Simulation summary

Calculations on the reaction O-[C4H12NSi]* + Ru(dmpd)2 → O-Ru(dmpd)* + [C4H12NSi]dmpd (Ru(dmpd)2 = bis(2,4-dimethylpentadienyl)ruthenium) at a full inhibitor layer of bis(dimethylamino)dimethylsilane (bound by SiMe2(NMe2)2 + H* → SiC4H12N* + C2H7N; 0.7 per nm²) on methylated amorphous SiO2 as a model for SiOCH, with 2.8 Si–CH3 nm⁻² and 1.4 OH nm⁻² (in-plane cell area 1.45 nm², pressure of the gas 10 Pa) with transition-state theory on rev-vdW-DF2//r2SCAN+rVV10 (remark: not checked against measurements; from a constrained structure, not a true saddle; one patch of a glass that a learned potential made; the slab may have a lower form; with estimated vibrations) yield a log10[k(250 °C)/s⁻¹] for the adsorbed precursor state reacting of -31.3. With PBEsol + Landauer transport, we obtain for the (311) twin boundary in MnP-type NiSi (remark: the same calculation in r2SCAN missed its lab check on pure metals' clean boundaries) a specific resistance of 1.86 fΩ m², a mean reflection coefficient for electrons of 54.3 % and a Landauer conductance per unit cross-sectional area of 0.2916 ×10¹⁵ S/m². Calculations on As-doped 2H-MoTe2 (P63/mmc) with 2.08% of Te sites substituted (5.4×10²⁰ cm⁻³) (bulk layered material, neutral dopants in a periodic supercell, r2SCAN+rVV10 lattice constants of the pristine host) with r2SCAN on r2SCAN+rVV10 geometries (remark: not checked against measurements) yield a (E_VBM − E_F)_SOC − (E_VBM − E_F)_noSOC for the rigid-band pristine host with the same number of holes of -0.018 eV. With PBEsol (partly with r2SCAN force constants) + T-matrix and Boltzmann transport, we obtain for Zn at an interstitial site in diamond (carbon) (net charge -1, 1 unpaired e⁻, 1E20 defects/cc, free-carrier scattering omitted) (remark: the same calculation in r2SCAN missed its lab check on dopants that give free carriers; leaves out scattering by the defect's spin or reorientation; from a small supercell, whose images affect the defect strongly) a lattice thermal conductivity reduction at 300 K of 80 % and an additional thermal resistivity at 300 K of 1.8 m K/kW. With HSE06 hybrid DFT, we obtain for a Cr atom occupying a Zr lattice site in baddeleyite (zirconia) (total magnetization (μB): 3 for q = -1, 4 for q = -2) (remark: the host also self-traps holes; such energies were too low in their lab check) a vertical emission energy for radiative hole capture at charge state -2 of 2.26 eV. With r2SCAN + T-matrix and Boltzmann transport, we obtain for S on P's site in zinc-blende InP (F-43m) (charge +1, no free-carrier scattering, 1e20 defects/cm³) (remark: this method missed its lab check on dopants that give free carriers; the defect's scattering is probably a little low) a ⟨τ_ph-def⁻¹⟩ at 0.5 THz of 0.0034 ns⁻¹, a ⟨τ_ph-def⁻¹⟩ at 1 THz of 0.11 ns⁻¹, a ⟨τ_ph-def⁻¹⟩ at 1.5 THz of 2.6 ns⁻¹, a ⟨τ_ph-def⁻¹⟩ at 2 THz of 12 ns⁻¹ and a ⟨τ_ph-def⁻¹⟩ at 3 THz of 3.6 ns⁻¹. Calculations on a surface Al atom (bonded to 3 O, and to As of the adsorbate; 0.2 Å above the adsorbate-free surface's top heavy atom) beside intact adsorbed AsH3 on bare α-Al2O3(0001) (coverage 0.73 per nm²) with PBEsol ΔSCF on r2SCAN+rVV10 geometries (remark: its lab check passed, but had no case like this; its calibration, in a metal, may not carry over) yield an Al 2p3/2 core-electron binding energy (CEBE) from the adsorbate-free substrate's vacuum level on a scale anchored to one measured line of 78.40 eV. Calculations on Ni on Ti's site in Ti2N (P42/mnm) with r2SCAN meta-GGA yield an atomic magnetic moment of nickel of 0.0 μ_B, an Ω_rel of -3.5 Å^3 and a minimum Ni-N distance of 1.98 angstrom. With r2SCAN+rVV10, we obtain for an Al atom occupying a Hf lattice site in 1T-hafnium disulfide a number of unpaired spins in charge state 0 of 1 and a number of unpaired spins in charge state -1 of 0.0. Calculations on gaseous GaCl(NEtMe) (name: chloro(ethylmethylamido)gallium) with ωB97M-V without VV10//ωB97X-D3(BJ) yield a dipole moment μ of 3.06 D. With ωB97M-V/SMD//B3LYP-D4, we obtain for the Ga-O bond-breaking reaction in aqueous etching of Ga silicate by the F⁻ ion (cluster model Ga(OH)2(H2O)-OSi(OH)3) (with 3 extra explicit water molecules and 1 M etchant, route where the new group first attaches to the metal) (remark: this method missed its lab check; the metal has fewer neighbors than in many solids, so may react far more easily than its film; the metal may hold too few waters; ωB97M-V's barriers on metals are below measured ones; forms with a further bridge, which can be much lower, were left out) a maximum Gibbs energy rise from the reactants or any minimum to a later transition state at 25 °C of 55.2 kJ/mol and a log10 of the Eyring rate constant per bond (s⁻¹) at 25 °C and 1 M etchant of 3.1. With HSE06//r2SCAN+rVV10, we obtain for the reaction O(surface) + 2 HBr(g) → 2 Br(surface) + H2O(g) on initially bare (10-10) surface of wurtzite ZnO, with 3.0 nm⁻² O each replaced by 2 Br (surface area of 1.34 nm² per cell) (remark: not checked against measurements; a rebuilt layer, which a real surface needn't reach) a coverage-averaged reaction energy, 0 → this coverage of -2.50 eV and an avg. reaction energy, initial coverage 1.5 nm⁻², final coverage as stated of -2.48 eV. Calculations on HF-induced splitting of SiF3-OSiF3 (SiO2 model cluster) at its Si–O bond with H3O⁺ as co-reactant under aqueous conditions (3 additional explicit water molecules, 1 M preassociated etchant, associative pathway) with ωB97M-V/SMD//B3LYP-D4 (remark: this method missed its lab check; rough, as its top isn't a saddle) yield a maximum Gibbs energy rise from the reactants or any minimum to a later transition state at 25 °C of 31.9 kJ/mol and a per-bond log10 TST rate (rate in s⁻¹) for 1 M preassociated etchant at T = 25 °C of 7.2. With ωB97M-V/SMD//B3LYP-D4, we obtain for the aqueous cleavage of the Si-O bond of Si(NH2)2(OH)-OSiH3 (a cluster model of silicon oxynitride) by water (helped by H3PO4) (3 further explicit waters, etchant at 1 mol/L, associative path) (remark: this method missed its lab check; the vibrations don't confirm a saddle) a ΔG_TS1 referenced to the separate reactants (Si–O bond making and H transfer, T = 25 °C) of 11.1 kJ/mol. With PBEsol on r2SCAN geometries, we obtain for amorphous Si3N4 with one added Sb atom (charge: 0, configurational average over supercells) (remark: not checked against measurements; a learned potential made the glass; a saddle is unconfirmed; the guest binds to a flaw of the glass in some cells; an electronic state is unsure; a lower path may be missing) an effective migration barrier over 10 Å, measured from the lowest site of 5.05 eV. With rev-vdW-DF2, we obtain for the reaction SiBr* + H* → HBr* + Si* on Si-terminated hexagonal MoSi2(10-11) (remark: not checked against measurements) a ΔE of reaction with adsorbates at infinite separation of 1.34 eV. With PBEsol Born charges, we obtain for the cell's unreacted Si-H bonds (6, held in place) around the step Si-H* + MoO2Cl2 → Si-MoO2Cl* + HCl on Si(100)-(2×1) with the dangling bond of each dimer atom saturated by H (in-plane cell area of 1.2 nm²) (remark: not checked against measurements; rough, from few k-points) a total IR intensity of their stretching modes before the reaction step (electric field normal to the surface) of 81 km/mol. With RPBE//rev-vdW-DF2, we obtain for the reaction MoHF5* + H* → MoF5* + H2* on Mo(110) (remark: this method puts whole depositions too far uphill) a ΔE of reaction with adsorbates at infinite separation of 0.06 eV. With RPBE, we obtain for the Σ7 (321)[-111] symmetric tilt grain boundary in fcc Cu (remark: not checked against measurements) a W_sep (work of separation) of 1.94 J m-2. Calculations on an In atom (neighbours O at 2.09, 2.12, 2.12, 2.22, 2.22 and 2.34 Å; nearest metal Ga at 3.13 Å; 4.75 Å from the defect) at an O vacancy (charge +1; the missing O was bonded to 1 In, 1 Ga and 1 Zn; nearest metals Zn at 1.7 Å, Ga at 2.1 Å, In at 2.5 Å, Ga at 3.2 Å and Ga at 3.5 Å) in amorphous InGaZnO4 (cooled at 270 K/ps) with LAK on r2SCAN geometries (remark: a learned potential made the glass; this form is never the stable one in HSE06) yield a s-channel spin population in the atom's projector augmented-wave sphere of 0.002 electrons, a p spin population ρ_p inside the atom's PAW sphere of 0.002 electrons and a n_d↑ − n_d↓ in the atom's PAW sphere of 0.001 electrons. Calculations on the aqueous oxidation of the Si-Si bond of SiH(OH)-SiH2 in the ring SiH(OH)(SiH2)3 (a cluster model of amorphous silicon) by HO2⁻ (stepwise oxidative pathway, 1 M etchant, 3 added explicit waters) with DLPNO-CCSD(T)/CBS//B3LYP-D4 plus ωB97M-V/SMD solvation (remark: this method missed its lab check) yield a free energy of the pre-reaction complex with respect to the isolated reactants at 25 °C of -12.6 kJ/mol, a relative Gibbs energy of TS1 (Si-O formation, 25 °C, separated reactants taken as zero) of 14.6 kJ/mol, a G(adduct intermediate) − G(separated reactants) at 25 °C of -13.4 kJ/mol, a ΔG(TS2) vs. separated reactants (Si–O formation, Si–Si and O–O scission, H transfer, 25 °C) of -11.5 kJ/mol and a G(product complex) − G(separated reactants) at 25 °C of -577.0 kJ/mol. With r2SCAN meta-GGA, we obtain for Ti at an interstitial site in cubic boron arsenide (remark: the spin is unsure; a lower state may be missing) a number of unpaired spins in charge state +2 of 2, a number of unpaired spins in charge state -1 of 1, a Ti local moment for q = +2 (PAW sphere) of 0.99 μ_B and a Ti local moment for q = -1 (PAW sphere) of 0.39 μ_B. Calculations on an As atom occupying an O lattice site in monoclinic hafnium oxide (at the O site with 4 Hf neighbors (average distance 2.20 Å), spin moment 1 μB in the +4 charge state and 0 μB in the +3 charge state) with DD-r2SCAN (remark: it has rearranged away from the named sites; one charge is never the lowest (negative U); an unsure charge correction) yield a trap level E_t − E_v (3+/4+) of 1.92 eV and a trap depth E_c − E_t (3+/4+) of 4.66 eV. Calculations on a neutral Al atom interacting with a neutral Cr atom in vacuum (head-on impact, CM-frame energies, lowest electronic state obtained) with scalar-relativistic LDA (remark: not checked against measurements) yield a r_min(E = 1 eV) of 1.807 angstrom, a r_min(E = 3 eV) of 1.657 angstrom, a r_min(E = 10 eV) of 1.399 angstrom, a r_min(E = 30 eV) of 1.153 angstrom, a r_min(E = 100 eV) of 0.901 angstrom and a r_min(E = 300 eV) of 0.652 angstrom. Calculations on the surface reaction Al(CH3CH(CH2)CH3)2(Me-amd)(ads) → Al(CH3CH(CH2)CH3)(Me-amd)(ads) + CH3CH(CH2)CH3(ads) on Al/Sc-terminated Al3Sc(111) (Me-amd: N,N'-dimethylacetamidinate) with harmonic transition-state theory on rev-vdW-DF2 (remark: this method missed its lab check on barriers) yield a 200 °C forward rate constant, log10(k/s⁻¹) of 5.5, a 300 °C forward rate constant, log10(k/s⁻¹) of 6.7, a 400 °C forward rate constant, log10(k/s⁻¹) of 7.5, a log₁₀(k_−1/s⁻¹), reverse step, per site with θ = 1 for each reacting adsorbate, T = 300 °C of 1.6 and a log10 of the reactive uptake coefficient per gas-surface collision at T = 300 °C of -1.1. Calculations on the I1 stacking fault on (0001) in Hf (P63/mmc) (under 3% tensile strain along the plane's normal, counting the work against that constant stress) with r2SCAN meta-GGA (remark: not checked against measurements) yield a fault energy per unit area of 166 mJ/m². With r2SCAN+rVV10//rev-vdW-DF2, we obtain for POF3 on Co(0001) (remark: the same calculation in rev-vdW-DF2 missed its lab check on binding energies; some starts fell apart, so it may be short-lived) an adsorption Gibbs free energy ΔG_ads(T, p) at T = 200 °C and p = 10 Pa, harmonic approximation of 0.66 eV, an adsorption Gibbs free energy ΔG_ads(T, p) at T = 300 °C and p = 10 Pa, harmonic approximation of 0.88 eV and an adsorption Gibbs free energy ΔG_ads(T, p) at T = 400 °C and p = 10 Pa, harmonic approximation of 1.10 eV. Calculations on V_O in amorphous In-Ga-Zn-O (In:Ga:Zn = 3:1:1 at. ratio) (site-averaged (7 sites), O site coordinated by 2 In + 2 Zn) with HSE06 hybrid DFT (remark: a learned potential made the glass; not checked against measurements) yield a lowest single-hop vacancy migration barrier, charge +2 of 0.64 eV. Calculations on polar orthorhombic (space group No. 29) HfO2 co-substituted with Y (6.25% of cation sites) and Si (3.12% of cation sites) plus compensating O-site vacancies (1.56% of O sites) (σ = 0, Hf29Y2SiO63 SQS (one configuration), homogeneous P reversal through Pbcm, O anions traversing the metal planes) with DFT-LDA (remark: the same calculation in r2SCAN+rVV10 missed its lab check; real films switch at far lower fields) yield an intrinsic coercive field for forward switching, from the steepest slope of the energy path of 21.7 MV/cm and an ideal coercive field from the steepest point of the switching energy profile, backward of 21.3 MV/cm. Calculations on bis(ethylbenzene)molybdenum adsorbed on amorphous Si3N4 surface with 4.3 NH2 nm⁻² and 4.3 NH nm⁻² (in-plane cell area 1.16 nm², pressure of the gas 10 Pa) with transition-state theory on HSE06-D3(BJ)//r2SCAN+rVV10 (remark: not checked against measurements; a structure isn't fully relaxed; crowded by its periodic images; one patch of a glass that a learned potential made; the slab has a lower form) yield a base-10 logarithm of the equilibrium fractional coverage of the intact adsorbate at 250 °C, without reactions of -3.6. Calculations on the gas-phase reaction [BEtCl2]2 → 2 BEtCl2 with ωB97M(2)//PBE0-D3(BJ) (remark: not checked against measurements; the dimer is a loose pair) yield a ΔH_298K of dissociation of 14.6 kJ/mol. With a collision-limit estimate on r2SCAN-D4//PBE0-D3(BJ), we obtain for the gas-phase reaction GeMe3(NCO) → GeMe3 + NCO (remark: not checked against measurements) an upper limit of log10 k∞ (k∞ in s⁻¹) at 200 °C of -28.8, an upper limit of log10 k∞ (k∞ in s⁻¹) at 300 °C of -20.6 and an upper limit of log10 k∞ (k∞ in s⁻¹) at 400 °C of -14.9.